First-principles data

According to rVV10, TiMo3Se2Te6 [P3m1, No. 156] has a mean density of states in a window of roughly ±0.4 eV centred on EF of 0.328 states/eV per atom.
According to DFT-r2SCAN, the (001) surface of BaPtGa [P213] (3.4 Å film) (remark: doubtful) has a mean density of states in a window of roughly ±0.2 eV centred on EF of 0.647 states/eV per atom.
At the DFT-HSE06 level, the (110) Mg4Au3Ga surface [P4/mmm, No. 123] (9.3-Å-thick slab) (remark: doubtful) shows a mean density of states in a window of roughly ±0.2 eV centred on EF of 0.268 states/eV per atom.
At the WC level, a (100) thin film of Co3Ga (roughly 7 Å in thickness, outermost Ga sites occupied by Sn) shows a work function φ of 4.44 eV.